TiVO4 (C2221) was studied in hybrid DFT (HSE06), where its calculated energy gap equals 2.2 eV.
Mn₅Co (Cmmm) was studied in DFT (r2SCAN), where its density ρ equals 6.80 g/cm3, its energy relative to competing phases equals 52 meV per atom, its atomization energy per atom equals 3.54 eV/atom and its DOS at EF equals 0.66 per eV per atom.
YMn₄P₂ (P4₂/mnm) was studied in DFT (r2SCAN), where its total magnetic moment per atom equals 0.0 Bohr magnetons per atom.
rock-salt CaTe was studied in diffusion Monte Carlo on cohesion (with LDA's fixed nodes, against r2SCAN+rVV10), where its change in cohesive energy on going from DFT to diffusion QMC equals -0.22 eV/atom.
PbSb2O6-type CaSb2O6 (P-31m) was studied in diffusion Monte Carlo on cohesion (with LDA's fixed nodes), where its E_coh (DMC) equals 4.85 eV/atom.
Mg₂SnGeN₄ (Pmn2₁) was studied in DFT (r2SCAN), where its bulk elastic modulus equals 148 GPa.
gamma-MgAgSb was studied in DFT (r2SCAN), where its heat of formation equals -0.2 eV/atom.
Within DFT (r2SCAN), PoO₂ (Fm3̄m) is found to have a shear modulus μ of 83 GPa and a Young's modulus of 217 GPa.
Within DFT (r2SCAN), tetragonal InTe (110) (I4/mcm) is found to have a VBM depth below vacuum of 4.4 eV.
Ti2Zn2In (I4/mmm) was studied in DFT (r2SCAN), where its heat of formation equals -0.2 eV/atom.
Within DFT (r2SCAN), Mg₂CoH₅ (213) (I4mm) (spin polarization neglected) is found to have a γ_surf of 0.8 J m⁻².
NiSb2O4 (P42/mbc) was studied in PBEsol+DMFT at 600 K, where its magnetic-ion share of the DOS at whichever edge of that gap has the smaller share equals 0.00 %.
BaMg₂N₂ (P3̄m1) was studied in derived from diffusion Monte Carlo on cohesion (with LDA's fixed nodes) and from the RPA on formation and cohesion (on r2SCAN's orbitals), where its amount by which the random phase approximation underestimates the cohesive energy equals 0.10 eV/atom.
FeCoP (Pnma) was studied in DFT (r2SCAN), where its heat of formation equals -0.4 eV/atom.
CaSiN2 (Cmce) was studied in r2SCANh, where its calculated smallest direct gap equals 3.39 eV, its density ρ equals 3.20 g/cm3 and its energy relative to competing phases equals 66 meV per atom. Experimentally, CaSiN2 (orthorhombic, Pbca) has an optical gap of 4.16 eV (approximate value, diffuse reflection spectrum).
Within AFQMC on cohesion (with the RPA's size correction), Ag₂GaBO₄ (I4̄) is found to have an E_coh (AFQMC) of 4.725 eV/atom and a fraction of the cohesive energy due to electron correlation of 39 %.
Within DFT (r2SCAN), Ti3C2S (P63/mmc) is found to have a bulk elastic modulus of 208 GPa.
Within hybrid DFT (HSE06), Ti2VO4 (Fdd2) is found to have a Young's modulus E from the HSE06 hybrid functional of 230 GPa, a shear modulus μ of 89 GPa, a K0 of 180 GPa and a G_min of 57.6 GPa.
SrCaLa₃AlO₈ (Amm2) was studied in hybrid DFT (HSE06), where its atomic volume equals 14 Å³/atom.
The (111) surface of half-Heusler LiCdP (F-43m) was studied in DFT (r2SCAN) (remark: may be polar), where its γ_surf equals 0.6 J m⁻².
La4N2Cl (P-3m1) (no spin) was studied in r2SCAN+rVV10, where its atomic volume equals 24 Å³/atom.
Within hybrid DFT (HSE06), Cu2GaAlSe4 (I-4) is found to have a calculated smallest direct gap of 1.78 eV.
Within r2SCAN+rVV10, Cd₂ZnTe₂Se (112̄0) (P3m1) is found to have a γ_surf of 0.4 J m⁻².
Within DFT (r2SCAN), TmCoIn₅ (P4/mmm) is found to have an atomic volume of 22 Å³/atom.